We ran PET-OMAD-S (machine-learned potential) on TiNb2Mo [Fm-3m] and found that its formation energy is -0.06 eV/atom.
We ran r2SCAN meta-GGA on Pb3SnSeTe3 [P4/mmm] and found that its formation energy is -0.47 eV/atom.